zinc-blende GaP (space group F-43m), interstitial Fe by DFT (r2SCAN) => nearest-neighbour distance dNN of Fe (neighbour: P), charge +2 2.36 Å, nearest-neighbour distance dNN of Fe (neighbour: P), charge +1 2.33 Å, nearest-neighbour distance dNN of Fe (neighbour: Ga), charge 0 2.41 Å
zinc-blende InP (space group F-43m), Fe on In's site by hybrid DFT (HSE06) => nearest-neighbour distance dNN of Fe (neighbour: P), charge 0 2.38 Å, off-center distance of the Fe dopant, charge state 0 0.03 Å, nearest-neighbour distance dNN of Fe (neighbour: P), charge -1 2.41 Å, off-center distance of the Fe dopant, charge state -1 0.05 Å